formula & space group & system & theory & result \\
\hline
Cd$_2$O$_6$SbY & R3, #146 & neutral missing Y atom (V$_{\mathrm{Y}}$), simulation box of 40 atoms & r2SCAN+D3(BJ)-ATM & net spin moment of the cell 3 μB; largest spin moment on one atom 0.291 μB \\
BaGa$_2$Ir & P6$_3$/mmc, #194 & (10$\bar{1}$0) surface, d$_{slab}$ = 11.1 Å & DFT (PBEsol) & work function 3.20 eV \\
CuRbTe$_3$ & C2/c, #15 & - & DFT (r2SCAN) & density of states within about 0.4 eV of the Fermi level 0.344 states/eV per atom \\
ordered Hf$_{0.5}$Zr$_{0.5}$V$_2$ & F$\bar{4}$3m, #216 & Ta on the Hf site (Ta$_{\mathrm{Hf}}$), 1 out of 4 & DFT (r2SCAN) & lattice constant a 7.289 Å; mean distance from the doped site to its 16 nearest neighbours 3.009 Å; change in volume per atom -0.865 % \\
Sc3HfN4 & Cmmm & - & hybrid DFT (HSE06) & calculated band gap 0.00 eV \\
ordered InP$_{0.5}$As$_{0.5}$ & Pmc2$_1$, #26 & (0 1 0) surface, d$_{slab}$ = 21.9 Å & DFT (r2SCAN) & electron affinity 4.31 eV \\
B$_8$MnW$_3$ & Pm, #6 & - & SevenNet-l3i5 (machine-learned potential) & shear modulus (Hill average) 128.1 GPa; Young's modulus (Hill average) 337.9 GPa; highest zone-centre vibration of the computed cell 811.3 cm⁻¹; energy of mixing from MnB2 and WB2 in the R-3m structure -24.52 meV/atom; Poisson's ratio (Hill average) 0.319; longitudinal speed of sound in a polycrystal 6.734 km/s \\
HgS$_3$Zn$_2$ & R3m, #160 & Mg on the Zn site (Mg$_{\mathrm{Zn}}$) (site 1 of 2), 1 out of 8 & DFT (r2SCAN) & lattice constant a 3.932 Å; lattice constant c 29.35 Å; mean distance from the doped site to its 4 nearest neighbours 2.441 Å; change in volume per atom 1.304 % \\
MoNi$_6$Sc & Pmm2, #25 & Mn on the Mo site (Mn$_{\mathrm{Mo}}$), 1 out of 4 & BEEF-vdW & density of states within about 0.4 eV of the Fermi level 0.892 states/eV per atom; spin polarisation near the Fermi level -0.44 %; net spin moment of the cell 4.347 μB; largest spin moment on one atom 3.312 μB \\
In$_2$PdSn$_4$Sr$_2$ & I4/mmm, #139 & Ba on the Sr site (Ba$_{\mathrm{Sr}}$), 1 out of 8 & DFT (PBEsol) & substitution energy -0.25 eV \\
AsPt$_5$Y & P4/mmm, #123 & neutral missing Pt atom (V$_{\mathrm{Pt}}$) (10-fold site), simulation box of 28 atoms & DFT (r2SCAN) & density of states within about 0.4 eV of the Fermi level 0.281 states/eV per atom \\
Mo$_5$TaV$_4$ & P4/mmm, #123 & - & DFT (PBEsol) & volume 14.5 Å³ per atom \\